crystal  space group  system  theory  result
Ni₂AuCd  P4/mmm  -  PBEsol+DMFT  maximum long-time d-shell magnetic moment in the paramagnetic phase 0.219 Bohr magnetons; largest instantaneous d-shell magnetic moment 0.961 Bohr magnetons; quasi-particle mass in units of the bare band mass 1.935
NbPt₂  Immm  +2% [010] uniaxial strain  PBEsol+DMFT  maximum long-time d-shell magnetic moment in the paramagnetic phase 0.070 Bohr magnetons; largest instantaneous d-shell magnetic moment 1.720 Bohr magnetons; quasi-particle mass in units of the bare band mass 1.060
V2CuAl  I4/mmm  -  PBEsol+DMFT  maximum long-time d-shell magnetic moment in the paramagnetic phase 0.323 Bohr magnetons; largest instantaneous d-shell magnetic moment 1.925 Bohr magnetons; quasi-particle mass in units of the bare band mass 1.386
CrAu2Pd  P4/mmm  -  PBEsol+DMFT  maximum long-time d-shell magnetic moment in the paramagnetic phase 4.374 Bohr magnetons; largest instantaneous d-shell magnetic moment 4.453 Bohr magnetons
LiNbPtZn  F4̄3m  -  PBEsol+DMFT  maximum long-time d-shell magnetic moment in the paramagnetic phase 0.047 Bohr magnetons; largest instantaneous d-shell magnetic moment 1.782 Bohr magnetons
Sr₃HfTi₂Pt₆  Cmmm  -  PBEsol+DMFT  maximum long-time d-shell magnetic moment in the paramagnetic phase 0.155 Bohr magnetons; largest instantaneous d-shell magnetic moment 1.573 Bohr magnetons; quasi-particle mass in units of the bare band mass 1.080
Y₂Mn₂CoRuGe₄  C222  -  PBEsol+DMFT  maximum long-time d-shell magnetic moment in the paramagnetic phase 2.867 Bohr magnetons; largest instantaneous d-shell magnetic moment 3.176 Bohr magnetons
HfVCS  P-6m2  -  PBEsol+DMFT  maximum long-time d-shell magnetic moment in the paramagnetic phase 0.347 Bohr magnetons; largest instantaneous d-shell magnetic moment 1.857 Bohr magnetons; quasi-particle mass in units of the bare band mass 1.331
CV₂  P3̄m1  -  PBEsol+DMFT  maximum long-time d-shell magnetic moment in the paramagnetic phase 0.092 Bohr magnetons; largest instantaneous d-shell magnetic moment 1.767 Bohr magnetons; quasi-particle mass in units of the bare band mass 1.201
HfNbZnIn  P4mm  -  PBEsol+DMFT  maximum long-time d-shell magnetic moment in the paramagnetic phase 0.098 Bohr magnetons; largest instantaneous d-shell magnetic moment 1.748 Bohr magnetons; quasi-particle mass in units of the bare band mass 1.056
MgNb₂B₆  P6/mmm  -  PBEsol+DMFT  maximum long-time d-shell magnetic moment in the paramagnetic phase 0.047 Bohr magnetons; largest instantaneous d-shell magnetic moment 1.677 Bohr magnetons; quasi-particle mass in units of the bare band mass 1.053
Heusler NbCo₂Al  Fm3̄m  applied [001]–[110] shear of +1.5%  PBEsol+DMFT  maximum long-time d-shell magnetic moment in the paramagnetic phase 0.572 Bohr magnetons; largest instantaneous d-shell magnetic moment 1.709 Bohr magnetons; quasi-particle mass in units of the bare band mass 2.074